First-principles data

An Al-on-Si substitution neighboring an Al-on-Si substitution in 4H-SiC (P6₃mc) (4H polytype, charge -1, spin 1/2, on the hexagonal site of Si and the hexagonal site of Si, about Cs symmetry, nucleus: Si with 4 C at 1.83 to 1.90 Å, 1.83 Å from the atom with the most spin, mean of 2 alike) was studied in HSE06, where its net spin on the atom (in its Voronoi cell) equals 0.000 electrons, its net s spin on the atom (in its PAW sphere) equals -0.002 electrons, its net p spin on the atom (in its PAW sphere) equals -0.006 electrons and its net d spin on the atom (in its PAW sphere) equals 0.006 electrons.

Within DD-PBE0 on HSE06 geometries, H in an interstitial position neighboring a Sr-on-Hf substitution in m-HfO₂ (charge 0, spin 1/2, about C1 symmetry, nucleus: Sr with 7 O at 2.30 to 2.49 Å and 1 H at 2.75 Å, part of the defect, 2.36 Å from the atom with the most spin) (remark: this charge is never the stable one) is found to have a net spin on the atom (in its Voronoi cell) of 0.018 electrons.

Within HSE06, a Pt-on-Hf substitution in Hf1 O4 Zr1 (Pc) (polar orthorhombic phase, Hf and Zr in alternate (001) planes, charge -3, spin 1/2, about C1 symmetry, nucleus: Pt with 3 O at 2.00 to 2.26 Å, 1 Zr at 2.77 Å and 1 Hf at 2.94 Å, part of the defect and with the most spin) (remark: this charge is never the stable one) is found to have a net spin on the atom (in its Voronoi cell) of 0.666 electrons, a net s spin on the atom (in its PAW sphere) of 0.039 electrons, a net p spin on the atom (in its PAW sphere) of 0.005 electrons and a net d spin on the atom (in its PAW sphere) of 0.577 electrons.

Within HSE06, Pt on Si's site next to interstitial Li in diamond cubic Si (Fd-3m) (charge 0, spin 1/2, about C1 symmetry, nucleus: Si with 1 Pt at 2.35 Å, 3 Si at 2.35 to 2.39 Å and 1 Li at 2.66 Å, 2.35 Å from the atom with the most spin) (remark: the ground state is unsure) is found to have a net spin on the atom (in its Voronoi cell) of 0.134 electrons, a net s spin on the atom (in its PAW sphere) of 0.008 electrons, a net p spin on the atom (in its PAW sphere) of 0.045 electrons and a net d spin on the atom (in its PAW sphere) of 0.002 electrons.

An In-on-Sn substitution neighboring an In-on-Sn substitution in rutile SnO₂ (charge -1, spin 1/2, about Cs symmetry, nucleus: Sn with 6 O at 2.03 to 2.07 Å, 4.68 Å from the atom with the most spin) was studied in PBEsol on HSE06 geometries, where its net spin on the atom (in its Voronoi cell) equals -0.001 electrons.

Within r2SCAN on HSE06 geometries, an O-site vacancy neighboring a Cl-on-O substitution in baddeleyite (ZrO₂) (charge +2, spin 1/2, on the O site with 3 Zr at a mean 2.09 Å and the O site with 3 Zr at a mean 2.09 Å, about C1 symmetry, nucleus: Zr with 5 O at 2.02 to 2.14 Å and 1 Cl at 2.43 Å, 3.61 Å from the atom with the most spin) is found to have a net spin on the atom (in its Voronoi cell) of 0.142 electrons.

Al on Y's site in cubic Y2O3 (Ia-3) (charge -1, spin 1/2, on the Y site with 6 O at a mean 2.28 Å, about C1 symmetry, nucleus: Y with 6 O at 2.22 to 2.47 Å, 3.77 Å from the atom with the most spin) was studied in DD-PBE0 on HSE06 geometries, where its net spin on the atom (in its Voronoi cell) equals 0.186 electrons.

Within DD-PBE0 on HSE06 geometries, an Y-on-Si substitution in zinc-blende SiGe (F4̄3m) (an ordered alloy, charge 0, spin 1/2, about Cs symmetry, nucleus: Ge with 3 Si at 2.37 to 2.39 Å and 1 Y at 2.82 Å, part of the defect and with the most spin) (remark: sensitive to the k-mesh) is found to have a net spin on the atom (in its Voronoi cell) of 0.280 electrons.